Calculated properties

| Formula | Symmetry | System | Method | Remark | Result |
|---|---|---|---|---|---|
| Hf2TiRu2NiGa2Al | Pm | - | r²SCAN | - | formation enthalpy -0.66 eV per atom |
| Pb3SnSe4 | I4/mmm | neutral Se vacancy (V_{Se}) (next to 5 Pb and 1 Sn), relative to the pure elements, supercell of 32 atoms | r²SCAN | - | E_f 2.41 eV |
| MgHg2Zn2Te5 | I-4m2 | (100) facet, t_film = 6.7 Å | HSE | - | calculated direct band gap 1.662 eV |
| TiNb4Mo5 | P4/mmm | - | HSE | - | calculated band gap Eg 0.00 eV |
| RbKZnSi | Amm2 | - | GW (G0W0@r2SCAN) | - | calculated band gap Eg 1.12 eV |
| HfPtGe | P-62m | - | GGA-PBEsol | - | lowest zone-center optical phonon frequency (negative if imaginary) 22.22 cm⁻¹ |
| Nb2VSe4 | C2/m | (010) facet, t_film = 3.4 Å | r²SCAN | not the ground state | density of states within about 0.2 eV of the Fermi energy 0.270 states/eV per atom; spin polarization ratio near the Fermi energy 96.21 %; largest single-site spin moment (m_max) 2.565 μB |
| Sr2PdNi3Ge4 | C222 | - | rev-vdW-DF2 | - | density of states within about 0.4 eV of the Fermi energy 0.582 states/eV per atom |
| Zn2SnSiP4 | C2 | - | rSCAN | - | electron effective mass m* 0.42 mₑ |
| BaLaCuS2Se | Cmcm | Cl atom occupying a Se lattice site (Cl_{Se}), substituted fraction x = 1/6 | r²SCAN | - | substitutional energy 0.40 eV |
| Pb2SBr2 | R-3m | - | r2SCAN+rVV10 | - | lattice parameter along the a axis 4.287 Å; c-axis lattice parameter 29.53 Å; ρ_calc 6.428 g/cc; ⟨dNN⟩ 3.009 Å; mean interatomic distance between sulfur and its 6 nearest neighbouring atoms 2.997 Å |
| CaPd2GeSi | I4mm | (100) facet, t_film = 4.2 Å | PET-OMAD-S (machine-learned potential) | - | γ_surf 1.10 J/m² |